With DD-r2SCANH with spin-orbit coupling, we obtain for LiBiO$_2$ (Ibam) an excess of the smallest direct bandgap over the fundamental bandgap at the DD-r2SCANH level of 0.00 eV.
With DD-r2SCANH with spin-orbit coupling, we obtain for YBr3 (R-3) an excess of the smallest direct bandgap over the fundamental bandgap at the DD-r2SCANH level of 0.33 eV.
Calculations on K$_2$NbO$_3$(OH) (P1) with DD-r2SCANH with spin-orbit coupling yield an excess of the smallest direct bandgap over the fundamental bandgap at the DD-r2SCANH level of 0.49 eV.
Calculations on KNa(IO$_3$)$_2$ (R3) with DD-r2SCANH with spin-orbit coupling yield an excess of the smallest direct bandgap over the fundamental bandgap at the DD-r2SCANH level of 0.05 eV.
With DD-r2SCANH with spin-orbit coupling, we obtain for hexagonal bismuth(III) phosphate (P3$_1$21) an excess of the smallest direct bandgap over the fundamental bandgap at the DD-r2SCANH level of 0.06 eV.
Calculations on silver diphosphide (P2$_1$/c) with DD-r2SCANH with spin-orbit coupling yield an excess of the smallest direct bandgap over the fundamental bandgap at the DD-r2SCANH level of 0.06 eV.
Calculations on β-magnesium silicide with DD-r2SCANH yield an excess of the smallest direct bandgap over the fundamental bandgap at the DD-r2SCANH level of 2.09 eV.
With DD-r2SCANH with spin-orbit coupling, we obtain for LaPSeS$_3$ (P2$_1$/c) an excess of the smallest direct bandgap over the fundamental bandgap at the DD-r2SCANH level of 0.00 eV.